Compound & Space group & Case & Theory & Remark & Result \\
\hline
monoclinic Ba₃OSe₂ & C2/c & at 300 K & r²SCAN+rVV10 & - & lattice component of thermal conductivity (κl) 0.62 W m-1 K-1; isotopically pure κph 0.62 W m-1 K-1; κ_lat (grain size 100 nm) 0.54 W m-1 K-1; lattice thermal diffusivity (D_lat) 0.51 mm²/s; ρc_v 1.22 MJ/(m³ K); heat-capacity-weighted phonon–phonon linewidth in per cent of frequency 5.7 \\
Al(TeO3)F & P21/c & at 300 K & r2SCAN & - & lattice component of thermal conductivity (κl) 9.1 W m-1 K-1; isotopically pure κph 9.3 W m-1 K-1; κ_lat (grain size 100 nm) 5.6 W m-1 K-1; lattice thermal diffusivity (D_lat) 3.7 mm²/s; ρc_v 2.49 MJ/(m³ K); heat-capacity-weighted phonon–phonon linewidth in per cent of frequency 1.2 \\
orthorhombic AlCa₃As₃ & Pnma & at 300 K & r2SCAN & - & κ_lat (a axis) 1.8 W m-1 K-1; phonon thermal conductivity along b 3.7 W m-1 K-1; lattice thermal conductivity along [001] 1.5 W m-1 K-1 \\
cubic Cr₄FeCuSe₄S₄ & F4̄3m & at 300 K & r2SCAN & - & lattice component of thermal conductivity (κl) 7.2 W m-1 K-1; isotopically pure κph 7.3 W m-1 K-1; κ_lat (grain size 100 nm) 3.7 W m-1 K-1; lattice thermal diffusivity (D_lat) 3.6 mm²/s; ρc_v 1.99 MJ/(m³ K); heat-capacity-weighted phonon–phonon linewidth in per cent of frequency 1.4 \\
trigonal Mg₄Sb₂O₉ & P3̄c1 & at 600 K & r2SCAN & - & lattice component of thermal conductivity (κl) 5.1 W m-1 K-1; isotopically pure κph 5.2 W m-1 K-1; κ_lat (grain size 100 nm) 3.8 W m-1 K-1; lattice thermal diffusivity (D_lat) 1.5 mm²/s; ρc_v 3.52 MJ/(m³ K); heat-capacity-weighted phonon–phonon linewidth in per cent of frequency 2.7 \\
PbFCl-type barium hydride bromide & - & at 600 K & r²SCAN+rVV10 & - & lattice component of thermal conductivity (κl) 1.5 W m-1 K-1; isotopically pure κph 1.5 W m-1 K-1; κ_lat (grain size 100 nm) 1.3 W m-1 K-1; lattice thermal diffusivity (D_lat) 0.99 mm²/s; ρc_v 1.52 MJ/(m³ K); heat-capacity-weighted phonon–phonon linewidth in per cent of frequency 7.3 \\
D024 TiPd3 & P63/mmc & at 600 K & r2SCAN & metallic, and in good metals electrons carry most of the heat; by r2SCAN, their part is 20 W/(m K) at 300 K; the lattice part leaves out scattering by electrons, so may be too high & κ_lat (a axis) 2.2 W m-1 K-1; phonon thermal conductivity along b 2.2 W m-1 K-1; lattice thermal conductivity along [001] 2.0 W m-1 K-1 \\
YbBr2 & Pbcn & at 300 K & r²SCAN+rVV10 & - & lattice component of thermal conductivity (κl) 0.82 W m-1 K-1; isotopically pure κph 0.82 W m-1 K-1; κ_lat (grain size 100 nm) 0.66 W m-1 K-1; lattice thermal diffusivity (D_lat) 0.64 mm²/s; ρc_v 1.28 MJ/(m³ K); heat-capacity-weighted phonon–phonon linewidth in per cent of frequency 3.9 \\
orthorhombic MgBa₂P₂ & Ibam & at 600 K & r²SCAN+rVV10 & - & κ_lat (a axis) 0.96 W m-1 K-1; phonon thermal conductivity along b 0.88 W m-1 K-1; lattice thermal conductivity along [001] 1.5 W m-1 K-1 \\
antifluorite dilithium telluride & - & at 300 K & r2SCAN & - & lattice component of thermal conductivity (κl) 8.8 W m-1 K-1; isotopically pure κph 9.5 W m-1 K-1; κ_lat (grain size 100 nm) 5.4 W m-1 K-1; lattice thermal diffusivity (D_lat) 5.4 mm²/s; ρc_v 1.62 MJ/(m³ K); heat-capacity-weighted phonon–phonon linewidth in per cent of frequency 1.8 \\
CuAuF5 & P-1 & at 300 K & r2SCAN & - & lattice component of thermal conductivity (κl) 1.9 W m-1 K-1; isotopically pure κph 1.9 W m-1 K-1; κ_lat (grain size 100 nm) 1.8 W m-1 K-1; lattice thermal diffusivity (D_lat) 0.74 mm²/s; ρc_v 2.57 MJ/(m³ K); heat-capacity-weighted phonon–phonon linewidth in per cent of frequency 7.7 \\
melilite-type MgBa₂Ge₂O₇ & - & at 300 K & r2SCAN & - & lattice component of thermal conductivity (κl) 2.6 W m-1 K-1; isotopically pure κph 2.7 W m-1 K-1; κ_lat (grain size 100 nm) 1.8 W m-1 K-1; lattice thermal diffusivity (D_lat) 1.3 mm²/s; ρc_v 1.96 MJ/(m³ K); heat-capacity-weighted phonon–phonon linewidth in per cent of frequency 2.7 \\
hexagonal Rh₃W & P6₃/mmc & at 600 K & r2SCAN & metallic, and in good metals electrons carry most of the heat; by r2SCAN, their part is 34 W/(m K) at 300 K; the lattice part leaves out scattering by electrons, so may be too high & lattice component of thermal conductivity (κl) 6.8 W m-1 K-1; isotopically pure κph 6.9 W m-1 K-1; κ_lat (grain size 100 nm) 5.7 W m-1 K-1; lattice thermal diffusivity (D_lat) 2.4 mm²/s; ρc_v 2.90 MJ/(m³ K); heat-capacity-weighted phonon–phonon linewidth in per cent of frequency 1.2 \\
Ba3MgUS6 & R-3c & at 600 K & r²SCAN+rVV10 & - & κ_lat (a axis) 1.0 W m-1 K-1; phonon thermal conductivity along b 1.0 W m-1 K-1; lattice thermal conductivity along [001] 1.3 W m-1 K-1 \\
tetragonal CuLaBaO₄ & I4mm & at 300 K & r2SCAN & - & lattice component of thermal conductivity (κl) 3.3 W m-1 K-1; isotopically pure κph 3.3 W m-1 K-1; κ_lat (grain size 100 nm) 2.3 W m-1 K-1; lattice thermal diffusivity (D_lat) 1.3 mm²/s; ρc_v 2.53 MJ/(m³ K); heat-capacity-weighted phonon–phonon linewidth in per cent of frequency 4.2 \\
tetragonal Ga₂SiSe & I4̄2d & at 300 K & r2SCAN & - & κ_lat (a axis) 12 W m-1 K-1; phonon thermal conductivity along b 12 W m-1 K-1; lattice thermal conductivity along [001] 11 W m-1 K-1 \\